formula	case	functional	remark	ε(+3/+2) − E_VBM at +2% (001) biaxial strain, lowest-energy orientation [eV]
cubic scandium oxide	N_O-N_O complex, global-minimum configuration found for each charge state	hybrid DFT (HSE06)	the supercell may bias an open shell's anisotropy; it may have changed its form; not checked against measurements	1.783